Computed values

transition-state theory on r²SCAN+rVV10 predicts that tetrakis(dimethylamido)hafnium adsorbed on a full inhibitor layer of pivalic acid (bound by tBuCOOH + OH* → C5H9O2* + H2O; 2.8 per nm²) on a-SiO2 (4.1 OH/nm²) (1.45 nm² cell) (remark: not checked against measurements; one patch of a glass that a learned potential made; the slab has a lower form; with estimated vibrations) has a log10 of the rate constant of molecular desorption in s⁻¹ (150 °C) of 11.7.